Calculated properties

crystal & space group & system & theory & work function [eV] \\
\hline
Fe2 Mn1 Ni1 & P3m1, no. 156 & (11$\bar{2}$0) facet, thickness t = 4.9 Å & r2SCAN & 4.0 \\
Hf2TaSi2 & P4/mbm & (100) surface, 13.6 Å film & r²SCAN+rVV10 & 4.1 \\
O6 Ta1 Ti2 & P$\bar{3}$1m, no. 162 & (11$\bar{2}$0) facet, thickness t = 9.9 Å & PBEsol & 4.3 \\
Al2 Cu1 Ni3 & P4/mmm, no. 123 & (110) facet, thickness t = 8.2 Å & MS-B86bl & 4.7 \\